Computed values

[r²SCAN+rVV10 with HSE06 band edges] bismuth oxide (010)/cubic lanthanum aluminate (110) heterointerface (remark: this method missed its lab check): conduction offset (film less substrate) = -1.32 eV
[r²SCAN+rVV10 with HSE06 band edges] lead sulfide (100)/tellurium trioxide (10-11) heterointerface (remark: this method missed its lab check): conduction offset (film less substrate) = 0.71 eV